RhCl(PF3)(a) → RhCl(a) + PF3(a) on nitrogen-precovered rhodium (111) at 6.0 N nm⁻², cell cross-section 1.01 nm^2 | optB88-vdW//rev-vdW-DF2 (remark: the same calculation in rev-vdW-DF2 missed its lab check on clean surfaces' barriers; the layer rearranges into a lower form than its reference; the layer has a lower arrangement that the search missed) | reverse activation barrier from the separately adsorbed products 1.26 eV
*SiH4 → *SiH3 + *H on Mo(110) predosed with oxygen to 10.7 atoms nm⁻², cell cross-section 1.12 nm^2 | RPBE//rev-vdW-DF2 (remark: the layer rearranges into a lower form than its reference; the layer rearranges into a higher form than its reference, and a lower one may exist; an adsorbed state may be short-lived; the layer has a lower arrangement that the search missed) | reverse activation barrier from the separately adsorbed products 1.47 eV